DFT results

clean monoclinic HfO2(-111) surface, reaction Hf(dmae)* + Hdmae(g) → Hf(dmae)2* + H* (on O) (dmae = 2-dimethylaminoethoxide) at a top Hf atom (originally bonded to 6 O), 1.31 nm² cell
functional: RPBE//r2SCAN+rVV10
remark: not checked against measurements; a state may be metastable; crowded by its periodic images
ΔE_uptake of the ligand: -0.11 eV

α-AlF3(01-12) at its fivefold-coordinated site, reaction Al(dmae)* + F* + Hdmae(g) → Al(dmae)2* + HF(g) (dmae = 2-dimethylaminoethoxide) at a top Al atom (originally bonded to 5 F), 1.92 nm² cell
functional: HSE06-D3(BJ)//r2SCAN+rVV10
remark: not checked against measurements; a state may be metastable
ΔE_uptake of the ligand: -0.30 eV

GaF3(01-12) (6-fold coordinated site), reaction Ga* + TMEDA(g) → Ga(TMEDA)* (TMEDA = tetramethylethylenediamine) at a top Ga atom (originally bonded to 6 F), 2.01 nm² cell
functional: HSE06-D3(BJ)//r2SCAN+rVV10
remark: not checked against measurements
ΔE_uptake of the ligand: -2.90 eV

(101) ZnF2 surface, reaction Zn* + F* + HCl(g) → ZnCl* + HF(g) at a top Zn atom (originally bonded to 5 F), 1.32 nm² cell
functional: RPBE//r2SCAN+rVV10
remark: not checked against measurements
ΔE_uptake of the ligand: -0.24 eV